Simulation summary

## Br₈Hg₂PdRb₂ (C2/m, no. 12), holes
HSE06+SOC results
S at carrier concentration 1e+18 cm⁻³ and T = 900 K: 766 μV/K
S at carrier concentration 1e+19 cm⁻³ and T = 900 K: 567 μV/K
S at carrier concentration 1e+20 cm⁻³ and T = 900 K: 369 μV/K
S at carrier concentration 1e+21 cm⁻³ and T = 900 K: 173 μV/K

## As₂Ge₃Te₆ (R3m, no. 160), electrons
HSE06+SOC results
S at carrier concentration 1e+19 cm⁻³ and T = 900 K: 18 μV/K
S at carrier concentration 1e+20 cm⁻³ and T = 900 K: 2 μV/K
S at carrier concentration 1e+21 cm⁻³ and T = 900 K: -65 μV/K

## Sb₄SiTe₇ (P3̄m1, no. 164), holes
HSE06+SOC results
S at carrier concentration 1e+18 cm⁻³ and T = 900 K: 70 μV/K

## Ca₃CoO₆Sc (R3̄c, no. 167), holes
HSE06+SOC results
S at carrier concentration 1e+18 cm⁻³ and T = 900 K: 823 μV/K
S at carrier concentration 1e+19 cm⁻³ and T = 900 K: 625 μV/K
S at carrier concentration 1e+20 cm⁻³ and T = 900 K: 428 μV/K
S at carrier concentration 1e+21 cm⁻³ and T = 900 K: 239 μV/K

## Sn5TeSe4 (C2/m), electrons
HSE06+SOC results
S at carrier concentration 1e+21 cm⁻³ and T = 900 K: -87 μV/K

## scrutinyite (lead(IV) oxide), electrons
HSE06+SOC results
S at carrier concentration 1e+18 cm⁻³ and T = 900 K: -125 μV/K
S at carrier concentration 1e+19 cm⁻³ and T = 900 K: -121 μV/K

## As₂Bi₄S₃ (P3̄m1, no. 164), electrons
r2SCAN+SOC results
remark: The undoped crystal's own electrons and holes change the coefficient by 10 μV/K or more up to 10¹⁹ per cm³ at 300 K, up to 10²⁰ at 600 K and up to 10²⁰ at 900 K, and the second set's often at heavier doping and lower temperature too. Those values, of which some even have their sign reversed, hang on the gap, and on giving electrons and holes the same relaxation time. r2SCAN usually makes a gap too narrow. HSE06 gives these bands a gap of 0.10 eV
S at carrier concentration 1e+18 cm⁻³ and T = 900 K: 26 μV/K
S at carrier concentration 1e+19 cm⁻³ and T = 900 K: 16 μV/K

## zinc sulphide (P3m1, no. 156), holes
r2SCAN+SOC results
S at carrier concentration 1e+18 cm⁻³ and T = 900 K: 727 μV/K
S at carrier concentration 1e+19 cm⁻³ and T = 900 K: 529 μV/K
S at carrier concentration 1e+20 cm⁻³ and T = 900 K: 333 μV/K
S at carrier concentration 1e+21 cm⁻³ and T = 900 K: 154 μV/K

## SeTe (P1, no. 1), electrons
r2SCAN+SOC results
remark: The undoped crystal's own electrons and holes change the coefficient by 10 μV/K or more up to 10¹⁸ per cm³ at 600 K and up to 10¹⁹ at 900 K, and the second set's often at heavier doping and lower temperature too. Those values hang on the gap, and on giving electrons and holes the same relaxation time. r2SCAN usually makes a gap too narrow. HSE06 gives these bands a gap of 0.86 eV
S at carrier concentration 1e+18 cm⁻³ and T = 900 K: -16 μV/K

## M-type lutetium tantalate, holes
HSE06+SOC results
S at carrier concentration 1e+18 cm⁻³ and T = 900 K: 792 μV/K
S at carrier concentration 1e+19 cm⁻³ and T = 900 K: 593 μV/K
S at carrier concentration 1e+20 cm⁻³ and T = 900 K: 396 μV/K
S at carrier concentration 1e+21 cm⁻³ and T = 900 K: 210 μV/K

## Bi2Te3 (P-3m1), electrons
r2SCAN+SOC results
remark: The undoped crystal's own electrons and holes change the coefficient by 10 μV/K or more up to 10¹⁸ per cm³ at 300 K, up to 10¹⁹ at 600 K and up to 10²⁰ at 900 K, and the second set's often at heavier doping and lower temperature too. Those values hang on the gap, and on giving electrons and holes the same relaxation time. r2SCAN usually makes a gap too narrow. HSE06 gives these bands a gap of 0.11 eV
S at carrier concentration 1e+18 cm⁻³ and T = 900 K: -26 μV/K

## Bi₂MgTe₄ (R3̄m, no. 166), holes
r2SCAN+SOC results
remark: The undoped crystal's own electrons and holes change the coefficient by 10 μV/K or more up to 10¹⁸ per cm³ at 300 K, up to 10¹⁹ at 600 K and up to 10²⁰ at 900 K, and the second set's often at heavier doping and lower temperature too. Those values, of which some even have their sign reversed, hang on the gap, and on giving electrons and holes the same relaxation time. r2SCAN usually makes a gap too narrow. HSE06 gives these bands a gap of 0.16 eV
S at carrier concentration 1e+19 cm⁻³ and T = 900 K: 1 μV/K

## CuO₂Rb₃ (P2₁/c, no. 14), electrons
r2SCAN+SOC results
S at carrier concentration 1e+21 cm⁻³ and T = 900 K: -63 μV/K

## Pd₃Rb₂S₄ (Fmmm, no. 69), holes
HSE06+SOC results
S at carrier concentration 1e+18 cm⁻³ and T = 900 K: 772 μV/K
S at carrier concentration 1e+19 cm⁻³ and T = 900 K: 574 μV/K
S at carrier concentration 1e+20 cm⁻³ and T = 900 K: 375 μV/K
S at carrier concentration 1e+21 cm⁻³ and T = 900 K: 176 μV/K

## α-strontium uranate, holes
HSE06+SOC results
S at carrier concentration 1e+18 cm⁻³ and T = 900 K: 842 μV/K
S at carrier concentration 1e+19 cm⁻³ and T = 900 K: 643 μV/K
S at carrier concentration 1e+20 cm⁻³ and T = 900 K: 445 μV/K
S at carrier concentration 1e+21 cm⁻³ and T = 900 K: 246 μV/K

## Bi4GeSe7 (P-3m1), holes
HSE06+SOC results
S at carrier concentration 1e+18 cm⁻³ and T = 900 K: -44 μV/K
S at carrier concentration 1e+19 cm⁻³ and T = 900 K: 141 μV/K

## MgSe₅Zn₄ (P3m1, no. 156), holes
r2SCAN+SOC results
S at carrier concentration 1e+18 cm⁻³ and T = 900 K: 648 μV/K
S at carrier concentration 1e+19 cm⁻³ and T = 900 K: 451 μV/K
S at carrier concentration 1e+20 cm⁻³ and T = 900 K: 264 μV/K
S at carrier concentration 1e+21 cm⁻³ and T = 900 K: 121 μV/K

## Sb₂Sn₂Te₅ (P3̄m1, no. 164), holes
HSE06+SOC results
S at carrier concentration 1e+21 cm⁻³ and T = 900 K: 89 μV/K

## β-gallium(II) selenide, electrons
HSE06+SOC results
S at carrier concentration 1e+21 cm⁻³ and T = 900 K: -128 μV/K

## Se₅Ti (Cmcm, no. 63), holes
r2SCAN+SOC results
remark: The undoped crystal's own electrons and holes change the coefficient by 10 μV/K or more up to 10¹⁹ per cm³ at 300 K, up to 10¹⁹ at 600 K and up to 10²⁰ at 900 K, and the second set's often at heavier doping and lower temperature too. Those values, of which some even have their sign reversed, hang on the gap, and on giving electrons and holes the same relaxation time. r2SCAN usually makes a gap too narrow
S at carrier concentration 1e+18 cm⁻³ and T = 900 K: 0 μV/K

## Ba₂Ge (Pnma, no. 62), electrons
r2SCAN+SOC results
remark: The undoped crystal's own electrons and holes change the coefficient by 10 μV/K or more up to 10¹⁸ per cm³ at 300 K, up to 10¹⁹ at 600 K and up to 10²⁰ at 900 K, and the second set's often at heavier doping and lower temperature too. Those values hang on the gap, and on giving electrons and holes the same relaxation time. r2SCAN usually makes a gap too narrow. HSE06 gives these bands a gap of 0.33 eV
S at carrier concentration 1e+18 cm⁻³ and T = 900 K: -41 μV/K

## C₈H₇CuO₂S (Pc, no. 7), holes
r2SCAN+SOC results
S at carrier concentration 1e+18 cm⁻³ and T = 900 K: 588 μV/K
S at carrier concentration 1e+19 cm⁻³ and T = 900 K: 391 μV/K
S at carrier concentration 1e+20 cm⁻³ and T = 900 K: 194 μV/K

## NASICON-type O₂₄P₆PbTi₄, holes
HSE06+SOC results
S at carrier concentration 1e+18 cm⁻³ and T = 900 K: 791 μV/K
S at carrier concentration 1e+19 cm⁻³ and T = 900 K: 593 μV/K
S at carrier concentration 1e+20 cm⁻³ and T = 900 K: 395 μV/K
S at carrier concentration 1e+21 cm⁻³ and T = 900 K: 204 μV/K

## CaO₆Sn₂Sr (Pmn2₁, no. 31), holes
HSE06+SOC results
S at carrier concentration 1e+18 cm⁻³ and T = 900 K: 838 μV/K
S at carrier concentration 1e+19 cm⁻³ and T = 900 K: 639 μV/K
S at carrier concentration 1e+20 cm⁻³ and T = 900 K: 441 μV/K
S at carrier concentration 1e+21 cm⁻³ and T = 900 K: 246 μV/K